Computed values

α-cristobalite SiO<sub>2</sub>(101) with 4.9 single Si-OH groups per nm², reaction In-O-H* + HfCl4 → In-O-HfCl3* + HCl (next cycle's ligand exchange; following O-H* + InMe3 → O-InMe2* + CH4 and then O-InMe2* + H2O → O-InMe(OH)* + CH4 and then O-InMe(OH)* + H2O → O-In(OH)2* + CH4; the grafted In is bonded to one O and one OH of the surface), surface supercell of 1.63 nm² by r²SCAN+rVV10 (remark: this method missed its lab check on barriers) => activation barrier from the adsorbed state 1.30 eV, E<sub>TS</sub> − E(separated reactants) -0.83 eV, activation energy of the reverse reaction starting from the adsorbed products 0.01 eV, overall energy barrier including desorption (largest rise from any state to a later one) 1.63 eV
H-capped silicon (100)-(2×1) surface, one H on each atom of the dimers, reaction Si-H* + Ge2H6 → Si-GeH2(GeH3)* + H2, supercell area of 1.18 nm² by r²SCAN+rVV10 (remark: this method missed its lab check on barriers) => E<sub>a</sub> from the adsorbed state 2.33 eV, energy of the transition state with respect to the separated reactants 1.98 eV
amorphous Si3N4 with 4.3 NH2 and 4.3 NH per nm², reaction N-H* + SiH(NMe2)3 → N-Si(NMe2)3* + H2 (SiH(NMe2)3 = tris(dimethylamino)silane), 1.16 nm² cell by optB88-vdW//r²SCAN+rVV10 (remark: r2SCAN+rVV10 missed its lab check on barriers; its edge-sharing tetrahedra may be unusually reactive; one patch of a glass that a learned potential made; the adsorbed and transition states count from slightly different forms of the surface; the slab has a lower form) => E<sub>a</sub> from the adsorbed state 1.95 eV
Si<sub>0.5</sub>Ge<sub>0.5</sub>(100) 2×1 with a single Cl bonded to each dimer atom, etch step (*Si)2(*SiCl)GeCl + HCl(g) → (*Si)2GeCl2 + *SiHCl (HCl breaking the Ge-Si dimer bond), 1.22 nm² cell, Ge site starting with one 2.16 Å bond to Cl and 2.40, 2.41 and 2.46 Å bonds to Si by rev-vdW-DF2//r²SCAN+rVV10 (remark: r2SCAN+rVV10 missed its lab check on barriers; one random arrangement of the alloy) => intrinsic activation energy (relative to the adsorbed reactant) 1.57 eV, E<sub>TS</sub> − E<sub>separated</sub> reactants 1.42 eV, activation barrier in the reverse direction 1.18 eV, effective barrier, defined as the largest rise from any state to a later state 1.57 eV